Formula	Space group	System	Functional	Calculated band gap [eV]
(0001) TaRu₃ surface	#166	21.9 Å thick layer	DFT-HSE06	0.00
RbKCuAs	Ama2	-	DFT-PBEsol	1.07